Calculated properties

Crystal & Space group & System & Theory & Remark & Substitutional energy [eV] \\
\hline
V2WFe & Fm-3m & Ti substituting for V, 1 in 16 & rev-vdW-DF2 & doubtful: it includes the strain energy of another functional's geometry & -0.23 \\
ordered InSe$_{0.5}$S$_{0.5}$ & P3m1 & Br incorporated on the Se sublattice (site 2 of 3), 1 out of 9 & SCAN+rVV10 & doubtful: it includes the strain energy of another functional's geometry & 0.88 \\
B2 rhodium aluminide & Pm$\bar{3}$m & Ti incorporated on the Rh sublattice, 1 out of 16 & HSE06 hybrid DFT & - & 2.71 \\
CaLaPt$_{4}$In$_{2}$ & P$\bar{6}$m2 & Pd incorporated on the Pt sublattice (next to 3 Ca, 3 In, 1 La and 4 Pt), 1 out of 16 & MACE-MPA-0 (machine-learned potential) & - & 0.06 \\
eitelite Na$_{2}$MgC$_{2}$O$_{6}$ & - & B incorporated on the C sublattice, 1 out of 8 & DFT-LDA & doubtful: it includes the strain energy of another functional's geometry & -0.48 \\
Sn$_{4}$Ge$_{2}$S$_{3}$Te$_{3}$ & Pm & Sb incorporated on the Te sublattice (next to 6 Sn), 1 out of 6 & N12 & doubtful: it includes the strain energy of another functional's geometry & 0.69 \\
Ca$_{2}$RuZn$_{3}$ & R$\bar{3}$m & Zr incorporated on the Ca sublattice, 1 out of 8 & HSE06 hybrid DFT & - & -0.01 \\
Co$_{3}$Si$_{2}$ & P$\bar{3}$m1 & Sb incorporated on the Si sublattice, 1 out of 12 & optB86b-vdW & doubtful: it includes the strain energy of another functional's geometry & 2.27 \\
Heusler TiCo2Al & Fm-3m & W substituting for Al, 1 in 8 & r2SCAN meta-GGA & - & 1.95 \\
α-diplatinum silicide & - & Mn incorporated on the Pt sublattice, 1 out of 16 & MS-PBEl & doubtful: it includes the strain energy of another functional's geometry & 0.95 \\
Sc$_{4}$SiAsS$_{2}$ & P2/m & Zn incorporated on the Si sublattice, 1 out of 4 & r2SCAN+SOC & - & 1.50 \\
ordered ZnS$_{0.625}$Se$_{0.375}$ & Pmm2 & As incorporated on the Se sublattice (site 2 of 2), 1 out of 6 & HSE06 hybrid DFT & doubtful: it includes the strain energy of another functional's geometry & 2.45 \\
HgAl2Po4 & I-4 & Br substituting for Po, 1 in 20 & HSE06 hybrid DFT & doubtful: it includes the strain energy of another functional's geometry & -0.30 \\
ScCu$_{2}$Si$_{2}$ & I4/mmm & Ti incorporated on the Sc sublattice, 1 out of 5 & DFT-LDA & doubtful: it includes the strain energy of another functional's geometry & 1.19 \\
SiBi$_{4}$Te$_{7}$ & P$\bar{3}$m1 & Pb incorporated on the Bi sublattice (site 1 of 2), 1 out of 16 & PET-MAD-S 1.6 (machine-learned potential) & doubtful: it includes the strain energy of another functional's geometry & -0.41 \\
MgPtSi & Pnma & Sb incorporated on the Si sublattice, 1 out of 16 & PET-OMat-S (machine-learned potential) & - & 0.82 \\
cadmium oxide (CdO) & P3m1 & Zn incorporated on the Cd sublattice (site 2 of 6), 1 out of 24 & SevenNet-l3i5 (machine-learned potential) & - & -0.68 \\
Y$_{6}$MnAs$_{2}$ & P31m & Ga incorporated on the As sublattice, 1 out of 6 & r2SCAN meta-GGA & doubtful & 1.77 \\
IrIn$_{3}$ & Cmcm & Sn incorporated on the In sublattice (3-fold site), 1 out of 18 & DFT (PBEsol) & - & 0.04 \\
pentamagnesium digallide (Mg$_{5}$Ga$_{2}$) & C2/c & Zn incorporated on the Ga sublattice, 1 out of 8 & SevenNet-l3i5 (machine-learned potential) & - & 0.24 \\
LaScB2O6 & R-3 & Sr substituting for La, 1 in 4 & r2SCAN+D3(BJ)-ATM & - & 4.00 \\
Ca$_{2}$Pd$_{6}$Sb & C2/m & Li incorporated on the Pd sublattice (10-fold site), 1 out of 24 & r2SCAN meta-GGA & - & 0.00 \\
Zr$_{5}$Te$_{6}$ & P$\bar{3}$m1 & Pb incorporated on the Zr sublattice (site 4 of 4), 1 out of 15 & HSE06 hybrid DFT & doubtful: it includes the strain energy of another functional's geometry & 2.71 \\
stannite Cu$_{2}$HgSnSe$_{4}$ & I$\bar{4}$2m & Pt incorporated on the Sn sublattice, 1 out of 4 & MACE-MPA-0 (machine-learned potential) & - & 1.28 \\
Ir$_{5}$Co$_{3}$ & Cmmm & Al incorporated on the Co sublattice (next to 4 Co and 8 Ir), 1 out of 12 & r2SCAN meta-GGA & - & -1.49 \\
ScAgZn2 & Fm-3m & Lu substituting for Sc, 1 in 8 & DFT (PBEsol) & - & 0.20 \\
MgY$_{2}$Sn$_{9}$ & P4/mmm & Lu incorporated on the Y sublattice, 1 out of 4 & SevenNet-l3i5 (machine-learned potential) & - & 0.41 \\
Rh$_{2}$Al$_{5}$ & P6$_{3}$/mmc & Si incorporated on the Al sublattice (next to 8 Al and 4 Rh), 1 out of 20 & r2SCAN+D3(BJ)-ATM+SOC & doubtful: it includes the strain energy of another functional's geometry & 0.84 \\
ordered GaAs$_{0.5}$Sb$_{0.5}$ & P3m1 & Ge incorporated on the Ga sublattice (next to 4 Sb), 1 out of 16 & r2SCAN meta-GGA & doubtful & 1.08 \\
Ba$_{2}$CuZn & P6$_{3}$/mmc & Cd incorporated on the Cu sublattice, 1 out of 8 & r2SCAN+rVV10 & doubtful & -0.20 \\
monoclinic AlNbO4 & C2/m & Mn substituting for Nb, 1 in 6 & r2SCAN+rVV10 & - & 5.78 \\
SnSb$_{11}$ & P3m1 & Bi incorporated on the Sn sublattice, 1 out of 4 & r2SCAN meta-GGA & - & -0.09 \\